Calculations on SrFeO(BO3) (Pnma, No. 62) with r2SCAN+U yield a shear elastic modulus of 48 GPa and a modulus of elasticity in tension of 126 GPa.
With HSE06 with spin-orbit coupling, we obtain for InSnTe (R-3m, No. 166) a computed bandgap of 0.07 eV.
With r2SCAN, we obtain for an AgScS2(100) slab (I41md, No. 109) a surface formation energy of 0.41 J m-2.
Calculations on HoMn12 (I-4m2, No. 119) with r2SCAN yield a formation energy of -0.03 eV atom⁻¹.
Calculations on ScAuSi (F-43m, No. 216) with r2SCAN yield an energy of the ZrBeSi-type phase relative to this phase of 2 meV atom⁻¹.
With r2SCAN, we obtain for ZnAl2SiO6 (Aem2, No. 39) a formation energy of -2.90 eV atom⁻¹.
With r2SCAN+rVV10, we obtain for Li2Bi4Se7 (R-3m, No. 166) an incompressibility of 31 GPa.
Calculations on V14Fe3B2 (Cmmm, No. 65) with r2SCAN yield a shear elastic modulus of 72 GPa and a modulus of elasticity in tension of 189 GPa.